Li<sub>2</sub>MnFeO<sub>4</sub> [C2/c, #15] was studied in r2SCAN, where its net magnetization equals 0.12 μB per atom.